{"formula": "triclinic C18H10Cl2O2Se2", "sg": "P-1, #2", "xc": "r2SCAN+D3(BJ)", "longest Cl–X distance (X = first-shell neighbor) [angstrom]": 1.738}